Simulation summary

rev-vdW-DF2 predicts that AlF adsorbed on W(110) (in-plane cell area 1.14 nm²) (remark: not checked against measurements) has a ΔE_ads per adsorbate (mean, 14.1 nm^-2, negative = exothermic) of -2.87 eV.
optB88-vdW//rev-vdW-DF2 predicts that an adlayer of tmeda on Co(0001) (0.85 nm² cell, tmeda: tetramethylethylenediamine) (remark: not checked against measurements) has a ΔE_ads per adsorbate (mean, 1.2 nm^-2, negative = exothermic) of -1.58 eV and a ΔE_ads per adsorbate (mean, 2.4 nm^-2, negative = exothermic) of -1.25 eV.
r2SCAN+rVV10//rev-vdW-DF2 predicts that an adlayer of NO on Ni-terminated δ-Ni2Si(100) (axes b < a < c) (1.05 nm² cell) (remark: not checked against measurements; the surface itself rearranges; at best metastable in rev-vdW-DF2) has a ΔE_ads per adsorbate (mean, 15.3 nm^-2, negative = exothermic) of -1.25 eV.
rev-vdW-DF2 gives an adlayer of CO on Ni(111) (0.85 nm² cell) (remark: not checked against measurements) a ΔE_ads per adsorbate (mean, 1.2 nm^-2, negative = exothermic) of -2.01 eV, a ΔE_ads per adsorbate (mean, 4.7 nm^-2, negative = exothermic) of -2.00 eV, a ΔE_ads per adsorbate (mean, 7.1 nm^-2, negative = exothermic) of -1.99 eV, a ΔE_ads per adsorbate (mean, 9.4 nm^-2, negative = exothermic) of -1.98 eV, a ΔE_ads per adsorbate (mean, 11.8 nm^-2, negative = exothermic) of -1.78 eV and a ΔE_ads per adsorbate (mean, 14.2 nm^-2, negative = exothermic) of -1.57 eV.
rev-vdW-DF2 predicts that CO-covered Al-terminated θ-CuAl2(001) (in-plane cell area 1.46 nm²) (remark: not checked against measurements) has a ΔE_ads per adsorbate (mean, 0.7 nm^-2, negative = exothermic) of -0.82 eV.
RPBE//rev-vdW-DF2 gives NO* on N/Ti-terminated TiN(100) (in-plane cell area 1.07 nm²) (remark: not checked against measurements) a ΔE_ads per adsorbate (mean, 0.9 nm^-2, negative = exothermic) of -1.25 eV, a ΔE_ads per adsorbate (mean, 3.7 nm^-2, negative = exothermic) of -1.17 eV, a ΔE_ads per adsorbate (mean, 7.5 nm^-2, negative = exothermic) of -1.07 eV, a ΔE_ads per adsorbate (mean, 9.3 nm^-2, negative = exothermic) of -1.05 eV, a ΔE_ads per adsorbate (mean, 11.2 nm^-2, negative = exothermic) of -1.04 eV and a ΔE_ads per adsorbate (mean, 15.8 nm^-2, negative = exothermic) of -0.63 eV.
rev-vdW-DF2 gives NH3-covered Si/Ti-terminated C54-TiSi2(131) (a < b < c setting) (in-plane cell area 1.11 nm²) (remark: not checked against measurements; at best metastable in rev-vdW-DF2; a forced packing, past saturation) a ΔE_ads per adsorbate (mean, 7.2 nm^-2, negative = exothermic) of -0.56 eV.
RPBE//rev-vdW-DF2 gives a layer of adsorbed CH3 on silicon-terminated CoSi2 (111) (in-plane cell area 1.12 nm²) (remark: not checked against measurements; at best metastable in rev-vdW-DF2; a forced packing, past saturation) a ΔE_ads per adsorbate (mean, 12.6 nm^-2, negative = exothermic) of -0.71 eV.
RPBE//rev-vdW-DF2 gives NO* on Ni/Si-terminated NiSi(111) (in-plane cell area 1.16 nm²) (remark: not checked against measurements; the surface itself rearranges; at best metastable in rev-vdW-DF2; the program warned about an electronic state) a ΔE_ads per adsorbate (mean, 13.0 nm^-2, negative = exothermic) of -0.69 eV.
optB88-vdW//rev-vdW-DF2 gives CH3 adsorbed on Rh(111) (in-plane cell area 1.01 nm²) (remark: a forced packing, past saturation) a ΔE_ads per adsorbate (mean, 10.9 nm^-2, negative = exothermic) of -1.53 eV and a ΔE_ads per adsorbate (mean, 11.9 nm^-2, negative = exothermic) of -1.34 eV.
r2SCAN+rVV10//rev-vdW-DF2 gives a layer of NH3 adsorbed on the molybdenum/silicon-terminated (110) face of tetragonal-phase MoSi2 (in-plane cell area 1.25 nm²) (remark: not checked against measurements; a forced packing, past saturation; the program warned about an electronic state) a ΔE_ads per adsorbate (mean, 6.4 nm^-2, negative = exothermic) of -0.75 eV and a ΔE_ads per adsorbate (mean, 7.2 nm^-2, negative = exothermic) of -0.62 eV.
optB88-vdW//rev-vdW-DF2 predicts that NO adsorbed on Ir(211) (in-plane cell area 1.09 nm²) has a ΔE_ads per adsorbate (mean, 0.9 nm^-2, negative = exothermic) of -2.85 eV, a ΔE_ads per adsorbate (mean, 3.7 nm^-2, negative = exothermic) of -2.80 eV, a ΔE_ads per adsorbate (mean, 5.5 nm^-2, negative = exothermic) of -2.60 eV, a ΔE_ads per adsorbate (mean, 7.3 nm^-2, negative = exothermic) of -2.43 eV, a ΔE_ads per adsorbate (mean, 9.1 nm^-2, negative = exothermic) of -2.36 eV and a ΔE_ads per adsorbate (mean, 11.0 nm^-2, negative = exothermic) of -2.25 eV.